We ran HSE on C on Al's site next to Ga on Al's site in α-Al2O3 [R-3c] (in its lowest form at each charge) (remark: the supercell may bias an open shell's anisotropy; not checked against measurements) and found that its strain derivative of the defect formation energy, dE_f/dε, for biaxial tension in the (001) plane, q = +3, E<sub>F</sub> at the VBM is 108 meV/%, its dE_f/dε for uniaxial stress ∥ [100] (ε > 0 in tension, q = +3, E<sub>F</sub> = E<sub>VBM</sub>, min. over orientations) is 31 meV/% and its formation energy change per unit tensile strain under [100] uniaxial stress, highest value over orientations, q = +3, E<sub>F</sub> at the valence band maximum is 50 meV/%.

We ran DD-r2SCAN on a La–Nb defect pair (LaHf–NbHf) in m-HfO<sub>2</sub> (in its lowest form at each charge) (remark: the supercell may bias an open shell's anisotropy; not checked against measurements) and found that its strain derivative of the defect formation energy, dE_f/dε, for biaxial tension in the (001) plane, q = +1, E<sub>F</sub> at the VBM is -148 meV/% and its slope of defect formation energy vs. tensile strain, uniaxial stress along [100], charge +1, Fermi level at the valence band edge is 13 meV/%.

We ran HSEsol on a Mg–Si defect pair (MgGa–SiGa) in β-Ga<sub>2</sub>O<sub>3</sub> (in its lowest form at each charge) (remark: the supercell may bias an open shell's anisotropy; not checked against measurements) and found that its strain derivative of the defect formation energy, dE_f/dε, for biaxial tension in the (001) plane, q = +1, E<sub>F</sub> at the VBM is 0 meV/% and its slope of defect formation energy vs. tensile strain, uniaxial stress along [100], charge +1, Fermi level at the valence band edge is -7 meV/%.

When an Al–N defect pair (AlSi–NO) in α-quartz SiO<sub>2</sub> (in its lowest form at each charge) is calculated with HSE (remark: the supercell may bias an open shell's anisotropy; depends on the cell's size; not checked against measurements), the strain derivative of the defect formation energy, dE_f/dε, for biaxial tension in the (001) plane, q = +1, E<sub>F</sub> at the VBM is -26 meV/%, the dE_f/dε for uniaxial stress ∥ [100] (ε > 0 in tension, q = +1, E<sub>F</sub> = E<sub>VBM</sub>, min. over orientations) is -100 meV/% and the formation energy change per unit tensile strain under [100] uniaxial stress, highest value over orientations, q = +1, E<sub>F</sub> at the valence band maximum is 80 meV/%.